Calculations on Pb2Sn2O7 in Fd-3m with r2SCAN+rVV10 yield a ħω_p,a of 0.35 eV, an ω_p,b of 0.35 eV, an unscreened plasma frequency along c of 0.35 eV and a maximum plasma frequency over all directions of 0.35 eV.
Calculations on BaNb3O6 in P-62m with r²SCAN yield a ħω_p,a of 2.37 eV, an ω_p,b of 2.37 eV and an unscreened plasma frequency along c of 0.09 eV.
Calculations on ZrTiTe4 in P2/m with r2SCAN+rVV10 yield a ħω_p,a of 2.55 eV, an ω_p,b of 2.41 eV, an unscreened plasma frequency along c of 1.59 eV and a maximum plasma frequency over all directions of 2.55 eV.
With r2SCAN+rVV10, we obtain for ScTe (scandium monotelluride) in R-3m a ħω_p,a of 3.12 eV, an ω_p,b of 3.12 eV, an unscreened plasma frequency along c of 3.11 eV and a maximum plasma frequency over all directions of 3.12 eV.
Calculations on Rb6PdH2 in C2/m with r2SCAN+rVV10 yield a ħω_p,a of 1.83 eV, an ω_p,b of 1.78 eV, an unscreened plasma frequency along c of 2.53 eV and a maximum plasma frequency over all directions of 2.54 eV.
With r2SCAN+rVV10, we obtain for TlBi in P4/mmm a ħω_p,a of 7.23 eV, an ω_p,b of 7.23 eV, an unscreened plasma frequency along c of 5.50 eV and a maximum plasma frequency over all directions of 7.23 eV.
With r2SCAN+rVV10, we obtain for Cu2Ag2Sn in P21/m a ħω_p,a of 6.86 eV, an ω_p,b of 7.99 eV, an unscreened plasma frequency along c of 6.30 eV and a maximum plasma frequency over all directions of 7.99 eV.
With r²SCAN, we obtain for KTa2RuTe3 in Pm a ħω_p,a of 0.27 eV, an ω_p,b of 1.19 eV, an unscreened plasma frequency along c of 0.22 eV and a plasma energy ratio ħω_p(highest)/ħω_p(middle) from the r2SCAN meta-GGA of 4.0.
With r2SCAN+rVV10, we obtain for LiIn2S4 in Fd-3m a ħω_p,a of 1.57 eV, an ω_p,b of 1.57 eV, an unscreened plasma frequency along c of 1.57 eV and a maximum plasma frequency over all directions of 1.57 eV.
Calculations on Ba2MgTaO6 in Fm-3m with r2SCAN+rVV10 yield a ħω_p,a of 1.84 eV, an ω_p,b of 1.84 eV, an unscreened plasma frequency along c of 1.84 eV and a maximum plasma frequency over all directions of 1.84 eV.
With r2SCAN+rVV10, we obtain for PbBi3 in R-3m a ħω_p,a of 4.77 eV, an ω_p,b of 4.77 eV, an unscreened plasma frequency along c of 5.66 eV and a maximum plasma frequency over all directions of 5.66 eV.
Calculations on Y3Te2Se2 in C2/m with r2SCAN+rVV10 yield a ħω_p,a of 2.84 eV, an ω_p,b of 3.32 eV, an unscreened plasma frequency along c of 2.89 eV and a maximum plasma frequency over all directions of 3.32 eV.
With r2SCAN+rVV10, we obtain for InBi in P4/nmm a ħω_p,a of 3.88 eV, an ω_p,b of 3.88 eV, an unscreened plasma frequency along c of 2.93 eV and a maximum plasma frequency over all directions of 3.88 eV.
Calculations on Lu2AsTe in P6_3/mmc with r2SCAN+rVV10 yield a ħω_p,a of 4.44 eV, an ω_p,b of 4.44 eV, an unscreened plasma frequency along c of 1.30 eV and a maximum plasma frequency over all directions of 4.44 eV.
Calculations on Sn3AsTe2 in P-3m1 with r2SCAN+rVV10 yield a ħω_p,a of 4.81 eV, an ω_p,b of 4.81 eV, an unscreened plasma frequency along c of 4.48 eV and a maximum plasma frequency over all directions of 4.81 eV.
Calculations on Li2Ir in P6/mmm with r2SCAN+rVV10 yield a ħω_p,a of 2.94 eV, an ω_p,b of 2.94 eV, an unscreened plasma frequency along c of 11.01 eV and a maximum plasma frequency over all directions of 11.01 eV.
With r2SCAN+rVV10, we obtain for ordered YTe0.75Se0.25 in P-3m1 a ħω_p,a of 2.51 eV, an ω_p,b of 2.51 eV, an unscreened plasma frequency along c of 1.79 eV and a maximum plasma frequency over all directions of 2.51 eV.
With r2SCAN+rVV10, we obtain for LiZnTiWO6 in R3 a ħω_p,a of 2.95 eV, an ω_p,b of 2.95 eV, an unscreened plasma frequency along c of 3.48 eV and a maximum plasma frequency over all directions of 3.48 eV.
Calculations on ordered ZnGa0.5Al0.5 in R3m with r2SCAN+rVV10 yield a ħω_p,a of 9.29 eV, an ω_p,b of 9.29 eV, an unscreened plasma frequency along c of 11.14 eV and a maximum plasma frequency over all directions of 11.14 eV.
Calculations on GeClF2 in I4/mcm with r2SCAN+rVV10 yield a ħω_p,a of 2.73 eV, an ω_p,b of 2.73 eV, an unscreened plasma frequency along c of 6.15 eV and a maximum plasma frequency over all directions of 6.15 eV.
Calculations on NaW3Te3 in C2/m with r2SCAN+rVV10 yield a ħω_p,a of 0.34 eV, an ω_p,b of 2.99 eV, an unscreened plasma frequency along c of 0.34 eV, an ω_p,max of 2.99 eV and a ratio of the largest to the intermediate principal plasma frequency of 8.0.
With r2SCAN+rVV10, we obtain for KBaHfWO6 in F-43m a ħω_p,a of 3.53 eV, an ω_p,b of 3.53 eV, an unscreened plasma frequency along c of 3.53 eV and a maximum plasma frequency over all directions of 3.53 eV.
With r²SCAN, we obtain for NaTiS2 (sodium titanium disulfide) in P6_3/mmc a ħω_p,a of 2.07 eV, an ω_p,b of 2.07 eV and an unscreened plasma frequency along c of 0.06 eV.
Calculations on Ag3CdIn4 in I4/mmm with r2SCAN+rVV10 yield a ħω_p,a of 9.19 eV, an ω_p,b of 9.19 eV, an unscreened plasma frequency along c of 8.55 eV and a maximum plasma frequency over all directions of 9.19 eV.
Calculations on PdIn in P6_3/mmc with r2SCAN+rVV10 yield a ħω_p,a of 7.97 eV, an ω_p,b of 7.97 eV, an unscreened plasma frequency along c of 5.06 eV and a maximum plasma frequency over all directions of 7.97 eV.
Calculations on GaAl2C in P-3m1 with r²SCAN yield a ħω_p,a of 7.64 eV, an ω_p,b of 7.64 eV and an unscreened plasma frequency along c of 0.77 eV.
With r2SCAN+rVV10, we obtain for TlPb6Bi3 in R-3m a ħω_p,a of 7.56 eV, an ω_p,b of 7.56 eV, an unscreened plasma frequency along c of 4.39 eV and a maximum plasma frequency over all directions of 7.56 eV.
With r2SCAN+rVV10, we obtain for In2BrCl2 in P4/mmm a ħω_p,a of 3.00 eV, an ω_p,b of 3.00 eV, an unscreened plasma frequency along c of 3.30 eV and a maximum plasma frequency over all directions of 3.30 eV.
With r2SCAN+rVV10, we obtain for 1T-MoS2 in P-3m1 a ħω_p,a of 3.81 eV, an ω_p,b of 3.81 eV, an unscreened plasma frequency along c of 1.96 eV and a maximum plasma frequency over all directions of 3.81 eV.
With r2SCAN+rVV10, we obtain for TiWO4 in Cmmm a ħω_p,a of 3.18 eV, an ω_p,b of 2.28 eV, an unscreened plasma frequency along c of 2.41 eV and a maximum plasma frequency over all directions of 3.18 eV.
Calculations on TlAs2O6 in P-31m with r2SCAN+rVV10 yield a ħω_p,a of 2.42 eV, an ω_p,b of 2.42 eV, an unscreened plasma frequency along c of 3.55 eV and a maximum plasma frequency over all directions of 3.55 eV.
With r2SCAN+rVV10, we obtain for Sb3Se4 in C2/m a ħω_p,a of 3.17 eV, an ω_p,b of 2.01 eV, an unscreened plasma frequency along c of 1.28 eV and a maximum plasma frequency over all directions of 3.19 eV.